Computed values

Compound & Space group & Case & Functional & Result \\
\hline
Na$_{3}$AgSn$_{2}$O$_{6}$ & C2/m & ion: O, by: vacancy, directions: 3 & a learned potential (on structures that it relaxed and DFT didn't) & O vacancy migration barrier for 3D diffusion (machine-learning potential) 2.44 eV \\
Pd$_{7}$B$_{3}$ & P6$_{3}$mc & Br$_{\mathrm{i}}$ & r2SCAN & change in cell volume induced by one extra bromine atom 77.2 Å³; difference in total cell magnetic moment (with minus without one interstitial Br atom) 0.00 μ_B \\